First-principles data

With HSE06, we obtain for Sr3MnO4 [Pmn21] a calculated Eg of 2.41 eV.